Compound; Symmetry; Method; Phonon cutoff energy [meV]
Tb4PtGa12; Im-3m; r²SCAN; 26